Calculated properties

| compound | symmetry | system | theory | remark | total energy with respect to the P63mc structure (form 1) [meV atom⁻¹] |
|---|---|---|---|---|---|
| zinc-blende ZnS | F-43m | - | RPBE | doubtful: it includes the strain energy of another functional's geometry | -1.06 |
| 2H-SiC | P6_3mc | hexagonal wurtzite as starting point | PET-OMat-S (machine-learned potential) | - | 7.64 |